Simulation summary

compound & symmetry & system & method & computed band-gap energy [eV] & expt. \\
\hline
β-NaFeO2-type MgSiN$_{2}$ & - & (100)-oriented surface, 13.3 Å thin film & PBE0@PBE & 4.22 & bulk MgSiN2 (Pna21): band gap = 5.6 eV (X-ray emission and absorption) \\
Mg5CdO6 & C2/m & - & HSE06@PBE & 4.42 & - \\
lead tin telluride (PbSnTe$_{2}$) & #12 & - & PBE & 0.37 & - \\
lithium lutetium chloride (Li$_{2}$LuCl$_{5}$) & #87 & (100)-oriented surface, 12.1 Å thin film & PBE & 3.42 & - \\
tantalum vanadium sulfide (TaVS$_{5}$) & #25 & two-dimensional structure, 2-layer slab & r2SCAN+D3(BJ) & 0.00 & - \\
Cs$_{2}$AgAuI$_{3}$Cl$_{3}$ & #42 & - & HSE06 & 1.58 & - \\
wurtzite ZnSe & - & (10-10)-oriented surface, 10.3 Å thin film & LDA & 1.64 & bulk ZnSe (wurtzite, P63mc): band gap = 2.8 eV (0 K, direct) \\
ordered Mg$_{0.5}$Cd$_{0.5}$S & #156 & - & HSE06@PBE & 2.85 & - \\